{"formula": "NbW", "sg": "P4/nmm", "case": "(001) surface, 12.9 Å thick film", "xc": "HSE", "density of states N(E) averaged over approximately EF ± 0.2 eV [states/eV per atom]": 0.892}
{"formula": "NbWMn4", "sg": "P-3m1", "case": "(10-10) surface, 8.1 Å thick film", "xc": "GGA-PBEsol", "density of states N(E) averaged over approximately EF ± 0.2 eV [states/eV per atom]": 1.317, "electron spin polarization in an energy window around EF [%]": 0.03, "largest atomic spin magnetic moment [μ_B]": 3.261}
{"formula": "Zr2InN", "sg": "R-3m", "case": "(11-20) surface, 8.1 Å film", "xc": "r²SCAN", "density of states N(E) averaged over approximately EF ± 0.2 eV [states/eV per atom]": 0.544}
{"formula": "Cr2Pd2C", "case": "(10-11) film, about 7 Å thick (on the ordered crystal's own axes), with Ti for the outermost Cr", "xc": "r²SCAN", "density of states N(E) averaged over approximately EF ± 0.2 eV [states/eV per atom]": 0.775}
{"formula": "SrAu5Zn", "sg": "I-4m2", "case": "(100) surface, 7.1 Å thick film", "xc": "r2SCAN+SOC", "remark": "doubtful", "density of states N(E) averaged over approximately EF ± 0.2 eV [states/eV per atom]": 0.248}
{"formula": "Sc5Si2Te2", "case": "(001)-oriented film, film thickness ~11 Å, plane indexed on the ordered lattice, La replacing the outermost Sc atoms", "xc": "DFT-LDA", "density of states N(E) averaged over approximately EF ± 0.2 eV [states/eV per atom]": 0.936}
{"formula": "Au3Sn2Sb2", "sg": "C2/m", "case": "(110) surface, 4.0 Å thick film", "xc": "HSE", "remark": "doubtful", "density of states N(E) averaged over approximately EF ± 0.2 eV [states/eV per atom]": 0.392}
{"formula": "CaMg5Cu2", "sg": "Immm", "xc": "HSEsol", "density of states N(E) averaged over approximately EF ± 0.2 eV [states/eV per atom]": 0.399}
{"formula": "CuAl8", "sg": "I4/mmm", "xc": "r²SCAN", "density of states N(E) averaged over approximately EF ± 0.2 eV [states/eV per atom]": 0.299}
{"formula": "CePt", "sg": "Cmcm", "case": "(110) surface, 3.6 Å thick film", "xc": "GGA-PBEsol", "density of states N(E) averaged over approximately EF ± 0.2 eV [states/eV per atom]": 4.688, "electron spin polarization in an energy window around EF [%]": 79.50, "largest atomic spin magnetic moment [μ_B]": 0.856}
{"formula": "SrIn5", "sg": "P6/mmm", "case": "(10-10) surface, 9.0 Å thick film", "xc": "GGA-PBEsol", "density of states N(E) averaged over approximately EF ± 0.2 eV [states/eV per atom]": 0.514}
{"formula": "CaLaZn", "sg": "I4mm", "case": "(110) surface, 12.7 Å thick film", "xc": "r2SCAN+SOC", "density of states N(E) averaged over approximately EF ± 0.2 eV [states/eV per atom]": 0.953}
{"formula": "UIr2Si2", "sg": "P4/nmm", "case": "(100) surface, 6.1 Å thick film", "xc": "rVV10", "remark": "not the ground state", "density of states N(E) averaged over approximately EF ± 0.2 eV [states/eV per atom]": 1.177, "electron spin polarization in an energy window around EF [%]": 42.73, "largest atomic spin magnetic moment [μ_B]": 2.150}
{"formula": "Mg4ZnGa", "case": "(110)-oriented film, approximately 12 Å thick, with Al on the outermost Ga sites", "xc": "r²SCAN", "density of states N(E) averaged over approximately EF ± 0.2 eV [states/eV per atom]": 0.406}
{"formula": "VRh3", "sg": "P63/mmc", "case": "(0001) surface, 10.7 Å thick film", "xc": "HSE", "density of states N(E) averaged over approximately EF ± 0.2 eV [states/eV per atom]": 0.801}
{"formula": "CaMg5Ag2", "sg": "Immm", "case": "(100) surface, 9.0 Å thick film", "xc": "r2SCAN+SOC", "density of states N(E) averaged over approximately EF ± 0.2 eV [states/eV per atom]": 0.605}
{"formula": "TaCo4Al5", "sg": "P4/mmm", "case": "(101) surface, 5.6 Å thick film", "xc": "GGA-PBEsol", "density of states N(E) averaged over approximately EF ± 0.2 eV [states/eV per atom]": 0.829}
{"formula": "Sc3Ru2Ni", "sg": "P4/mmm", "case": "(110) surface, 6.7 Å thick film", "xc": "vdW-DF3-opt2", "density of states N(E) averaged over approximately EF ± 0.2 eV [states/eV per atom]": 0.836}
{"formula": "AuAg", "sg": "P-3m1", "case": "(0001) surface, 9.5 Å thick film", "xc": "LDA (VWN)", "density of states N(E) averaged over approximately EF ± 0.2 eV [states/eV per atom]": 0.286}
{"formula": "HfZr2C3", "sg": "P-3m1", "xc": "WC", "density of states N(E) averaged over approximately EF ± 0.2 eV [states/eV per atom]": 0.150}
{"formula": "RuPdP", "sg": "F-43m", "case": "(110) surface, 5.9 Å thick film", "xc": "optB88-vdW", "density of states N(E) averaged over approximately EF ± 0.2 eV [states/eV per atom]": 0.947}
{"formula": "BaRh2In", "sg": "P63/mmc", "case": "(10-10) surface, 4.0 Å thick film", "xc": "GGA-PBEsol", "remark": "doubtful", "density of states N(E) averaged over approximately EF ± 0.2 eV [states/eV per atom]": 1.270}
{"formula": "Ni2Cu", "sg": "I41/amd", "case": "(101) surface, 10.3 Å thick film", "xc": "GGA-PBEsol", "density of states N(E) averaged over approximately EF ± 0.2 eV [states/eV per atom]": 1.352, "electron spin polarization in an energy window around EF [%]": -69.61, "largest atomic spin magnetic moment [μ_B]": 0.730}
{"formula": "Ag2ClF2", "sg": "Fddd", "xc": "r2SCAN+D3(BJ)-ATM", "density of states N(E) averaged over approximately EF ± 0.2 eV [states/eV per atom]": 0.614}